Computed values

At the HSE level, Cu2MgGeTe4 (I-42m) shows a cell volume per atom of 29 Å^3/atom.